Calculated properties

Compound; Space group; System; Functional; Remark; Result; experimental value
Co14Ni; P4_2/mnm, #136; -; r2SCAN; -; "maximum local magnetic moment 2.04 μ_B; magnetisation μ0M 1.91 T; abs((N_↑ − N_↓)/(N_↑ + N_↓)) at EF 77 %; energetic preference for ferromagnetism over the lowest-lying alternative ordering 126 meV per magnetic atom"; -
SrLaAuSi3; Fmmm; neutral Au vacancy; r2SCAN; -; change in net spin moment caused by a single vacancy 0.00 μ_B; -
AsSi53; F-43m, #216; -; HSE06; -; "density 2.39 g/cm³; signed distance to the hull of all other phases (positive above) 17 meV/atom"; -
Ta4Nb3W; P4/mmm; -; r2SCAN; -; "density 13.91 g/cm³; signed distance to the hull of all other phases (positive above) 18 meV/atom; cohesive energy per atom 7.40 eV atom⁻¹; electronic DOS g(EF) 1.17 per eV per atom"; -
HfTiAl; P63/mmc; (11-20) surface; r2SCAN; on (11−20), with the saddle 0.59 eV below the gas; kinetic barrier to dissociative adsorption of H2O gas with the r2SCAN meta-GGA 0.00 eV; -
BaGe3SiO9; P-6c2; (11-22) surface; r2SCAN; -; ionization potential 6.46 eV; -
Al2BaSi2 (001) surface; Pnma, #62; -; r2SCAN; on (001), N next to Al, H to Si; "activation barrier Ea for NH3(ads) dissociation calculated with the r2SCAN functional 0.79 eV; kinetic barrier to dissociative adsorption of NH3 gas with the r2SCAN meta-GGA 0.11 eV; NH3 dissociation TS energy (r2SCAN) 0.11 eV"; -
FeNiAs4; P2/m; -; r2SCAN; -; "G-modulus 85 GPa; Young modulus 209 GPa"; -
AlAs3In2; I-4m2, #119; -; r2SCAN+rVV10; -; bulk modulus B 66 GPa; -
wurtzite-derived MoN4Zn3; -; -; HSE06; -; calculated lowest direct bandgap 3.56 eV; -
CaRhGa6; P4/mmm; neutral Ga vacancy, Ga-rich; r2SCAN; -; ΔEf 1.13 eV; -
KZn4As2P; P4/mmm; -; HSE06; -; calculated E_gap 0.67 eV; -
Pt5Te4; P2_1/c, #14; -; r2SCAN; -; E_form -0.34 eV atom⁻¹; -
SrZn15V16O48; P1; -; r2SCAN+U; -; bulk modulus B 129 GPa; -
CsInTe; Pnma, #62; -; r2SCAN+rVV10; -; "area-averaged γ of the equilibrium crystal shape (ECS) 0.25 J m-2; fraction of the Wulff shape covered by the predominant {hkl} family 38 %; flatness of the minimum-surface-energy crystal shape 1.054; Wulff shape elongation 1.14; sphericity of the Wulff shape 0.94; ΔEf (5 nm particle) -0.718 eV atom⁻¹"; -
Ba2SiTe4; P2_1/m, #11; neutral vacancy on the Te sublattice; HSE06+D3; -; "formation energy of a vacancy of the most electronegative species 1.83 eV; change in net spin moment caused by a single vacancy 0.00 μ_B"; -
Ca3Cu4Sn4 (015) surface; Immm, #71; -; r2SCAN; -; workfunction 3.84 eV; -
AgGaSe3Zn (100) surface; Cm, #8; -; r2SCAN+rVV10; may be polar; γ_surf 0.62 J m-2; -
CaFeO2; P-42_1m, #113; S interstitial defect; r2SCAN+U; with one O atom pushed out of its site, with the framework broken; S–host binding energy for a single guest atom -1.19 eV; -
GaAlN2; P3m1; -; the study of doping limits (r2SCAN, against HSE06's band edges); -; "n-type doping limit below the conduction band minimum -0.47 eV; p-type Fermi-level pinning energy above the valence-band maximum 0.30 eV"; -
GeSe8V4; I-4m2, #119; -; r2SCANh; -; "calculated lowest direct bandgap 0.49 eV; density 5.40 g/cm³"; GeSe8V4 (cubic, F-43m): density 5.787 g/cm³ (calculated from X-ray cell)
CdHg6; P4/mmm, #123; -; r2SCAN; -; net spin moment 0.00 μB/atom; -
Ga4S3; Pnnm, #58; -; r2SCAN+rVV10; -; E_form -0.56 eV atom⁻¹; -
UHfZr2C4; R3m; neutral C vacancy; r2SCAN; -; change in net spin moment caused by a single vacancy 1.37 μ_B; -